DFT results

According to r²SCAN+D3(BJ), C1 O1 S1 [R3m, no. 160] has an electron effective mass of 1.65 m_e. According to OFR2, Al4 Ga1 Si1 Y2 [Amm2, no. 38] (under biaxial strain of +1.5% in the (001) plane) has an average DOS within approximately ±0.2 eV of the Fermi level of 0.243 states/eV per atom. According to DFT-PBEsol, Be2 Ni1 O6 Pd1 [R3, no. 146] (remark: doubtful) has a harmonic average of the effective mass of holes over crystal directions of 2.246 m_e. According to DFT (r2SCAN), Co4 Ga3 V1 [Cmcm, no. 63] (under 2.5 GPa) has a magnetic moment of 0.26 μ_B/atom.